crystal & system & functional & remark & segregation energy from a substitutional site in bulk NiSi2 (negative if bound) (most stable site) [eV] \\
\hline
P substituting for Ni at the metastable form of the coincidence interface of Si-terminated NiSi2(111) with N-terminated TiN(111) & 1 solute per 0.88 nm², 7:12 surface unit cell match, twist angle 10.9°, TiN strain -2.8% and -2.8% & DFT (PBEsol) & not checked against measurements; an idealized interface, with no sites tried inside the TiN; the clean interface may be only metastable & -2.52 \\